Computed values

orthorhombic InAu₃Cu₂ (space group Cmmm); r²SCAN; 5p-projected electron count per In site in the occupied bands: 2.5; barycentre of the filled part of the In 5p band referenced to the Fermi energy: -4.24 eV
orthorhombic TcAgNa₂F₈ (space group Cmmm); r²SCAN; hole effective mass along the b axis: 24 m₀; hole effective mass along a: 26 m₀
trigonal ZnIrMgSi (space group P-3m1), iridium-193 Mössbauer spectra; r²SCAN; Ir isomer shift δ (vs. Ir metal): 0.70 mm/s
tetragonal AlRu₃Ta₂ (space group P4/mmm); r²SCAN; cell volume per atom: 15 Å³/atom
orthorhombic Nb₂O₅ (space group P2₁2₁2₁); r²SCAN; mean atoms-in-molecules (AIM) charge on Nb: 2.86 e; mean atoms-in-molecules (AIM) charge on O: -1.14 e
V2PtGa (space group P4/mmm); r²SCAN; unscreened intraband plasma energy: 5.12 eV; lowest bare plasma energy over all polarisations: 4.55 eV; first (lowest) plasmon energy: 15.44 eV; negative of the ratio of the real to the imaginary part of the permittivity at 633 nm: 0.06; solar absorptance of an opaque sample: 41 %; VLT (10 nm film): 22 %
cubic NiMoTi₂ (space group Fm-3m); r²SCAN; mean atoms-in-molecules (AIM) charge on Ti: 1.21 e; mean atoms-in-molecules (AIM) charge on Mo: -1.16 e; mean atoms-in-molecules (AIM) charge on Ni: -1.27 e
YMg2Ag2Sn2 (space group R-3m); r²SCAN; 5p-projected electron count per Sn site in the occupied bands: 3.6; barycentre of the filled part of the Sn 5p band referenced to the Fermi energy: -2.69 eV